CoSi(100) slab with one Sb atom substituted at the Si site 3.0 Å below its Co/Si-terminated surface; rev-vdW-DF2; signed vertical distance of Sb above the clean slab's top atoms -2.88 Å; Sb offset from the lattice site 0.10 Å; nearest Sb–Co separation 2.41 Å; nearest Sb–Si separation 2.77 Å; Bader net atomic charge Q(Sb) 0.39 e; maximum atomic displacement d_max in the host 0.30 Å
MnP-type RhSi(011) slab in which one Rh atom 0.8 Å below the Si-terminated surface is replaced by Sb, axes b < a < c, Sb relaxes off the site; rev-vdW-DF2; signed vertical distance of Sb above the clean slab's top atoms 0.97 Å; Sb offset from the lattice site 1.78 Å; nearest Sb–Si separation 2.64 Å; nearest Sb–Rh separation 2.79 Å; Bader net atomic charge Q(Sb) 0.24 e; maximum atomic displacement d_max in the host 0.51 Å
single Sb-for-Si substitution 3.1 Å beneath the terminating Ni layer of δ-Ni₂Si(100), axes b < a < c; rev-vdW-DF2; signed vertical distance of Sb above the clean slab's top atoms -3.02 Å; Sb offset from the lattice site 0.07 Å; nearest Sb–Ni separation 2.44 Å; Bader net atomic charge Q(Sb) 0.40 e; maximum atomic displacement d_max in the host 0.24 Å
one Sb atom replacing one Si atom 4.4 Å under the Si-terminated (112) face of MoSi₂ in its tetragonal form; rev-vdW-DF2; signed vertical distance of Sb above the clean slab's top atoms -4.27 Å; Sb offset from the lattice site 0.09 Å; nearest Sb–Mo separation 2.66 Å; nearest Sb–Si separation 2.72 Å; Bader net atomic charge Q(Sb) 0.03 e; maximum atomic displacement d_max in the host 0.26 Å
substitutional Sb at a top-layer Al site of the Al-terminated γ-TiAl(110) surface, indices of the four-atom cell; rev-vdW-DF2; signed vertical distance of Sb above the clean slab's top atoms 0.19 Å; Sb offset from the lattice site 0.19 Å; nearest Sb–Al separation 2.87 Å; nearest Sb–Ti separation 2.92 Å; Bader net atomic charge Q(Sb) -1.15 e; maximum atomic displacement d_max in the host 0.07 Å
stepped Ru(101̄5) with one Ru atom at a depth of 3.9 Å replaced by Sb; rev-vdW-DF2; signed vertical distance of Sb above the clean slab's top atoms -3.83 Å; Sb offset from the lattice site 0.06 Å; nearest Sb–Ru separation 2.71 Å; Bader net atomic charge Q(Sb) 0.47 e; maximum atomic displacement d_max in the host 0.15 Å